{"compound": "low-density amorphous InGaZnO₄ (4.75 g/cm³)", "system": "O atom (neighbours Zn at 2.00 Å (which has 4 O), In at 2.03 Å (6 O), In at 2.09 Å (5 O); 3.78 Å from the defect) at an O vacancy (charge 0; the missing O was bonded to 3 In; nearest metals In at 1.9 Å, In at 2.1 Å, In at 2.4 Å, Ga at 3.3 Å and Ga at 3.6 Å), broadening width 1 eV, energies corrected to reproduce the experimental peak in ZnO", "method": "r2SCAN with half a core hole", "remark": "such values missed their lab check; a learned potential made the glass", "E_onset (O K-edge, σ = 0.25 Mb) [eV]": 530.99, "center of gravity of the O K-edge absorption from 528 to 548 eV [eV]": 538.53, "O K-edge NEXAFS peak position (1st of 3) [eV]": 535.4, "E_peak (O K-edge XAS, 2nd of 3 peaks) [eV]": 538.7, "energy of the 3rd of 3 absorption maxima at the oxygen K edge [eV]": 546.3}